DFT results

compound, system, method, remark, Mo IAO charge (ground state) [e]
a-SiO2-coated MoS2 monolayer, Mo atom (bonded to 5 S at 2.35 to 2.39 Å; 2.4 Å from the defect's centre; 3.0 Å into the monolayer MoS2 from the other interface) at an S vacancy (charge -1; spin moment 1 μB; 1.5 Å into the monolayer MoS2 from the interface) in a stack, HSE06 on HSE06+D3(BJ) geometries, one small model of the interface; includes a wider rearrangement of the stack; atoms move off their sites, 0.34